Task: estimate the PBE0-D3(BJ)//ωB97X-D3(BJ) result for the gas-phase EI fragmentation C2F2 + e⁻ → [CF]⁺ + CF + 2e⁻ (parent molecule: difluoroacetylene).
Answer: thermochemical reaction threshold ΔE(0 K) 14.48 eV

Task: estimate the PBE0-D3(BJ)//ωB97X-D3(BJ) result for the gas-phase dissociative electron attachment e⁻ + Pd(hfac) → Pd + hfac⁻ (hfac: hexafluoroacetylacetonato) (remark: not checked against measurements).
Answer: thermochemical reaction threshold ΔE(0 K) -0.96 eV

Task: estimate the PBE0-D3(BJ)//ωB97X-D3(BJ) result for the gas-phase ion-pair formation e⁻ + SiF3(NEt2) → SiF3⁻ + NEt2⁺ (rearranged) + e⁻ (remark: not checked against measurements).
Answer: thermochemical reaction threshold ΔE(0 K) 7.17 eV

Q: What does r²SCAN-D4//ωB97X-D3(BJ) give for the process e⁻ + LaI2(OH) → LaI2 + OH⁻ (dissociative attachment, gas phase) (remark: not checked against measurements)?
A: The thermochemical reaction threshold ΔE(0 K) is 3.78 eV.